First-principles data

formula  space group  case  functional  remark  result
Hf4Zr2CN5  Cm, No. 8  -  PET-OMat-S (machine-learned potential)  -  aggregate shear-wave velocity VS 3.567 km s⁻¹; ΘD (elastic) 515.3 K
Lu  P63/mmc  (0001) surface, 8.0 Å film  r2SCAN+SOC  doubtful: it includes the strain energy of another functional's geometry  surface energy 1.30 J/m2
FePtNi  P3m1  (11-20) surface, 4.0 Å film  PBE  -  WF 4.70 eV
InBAs2  P3m1, No. 156  -  PBEsol  -  cell length a 3.764 angstrom; length of lattice vector c 6.573 angstrom; mass density 5.671 g/cm^3; avg. NN distance rNN 2.228 angstrom; min. internuclear distance 2.063 angstrom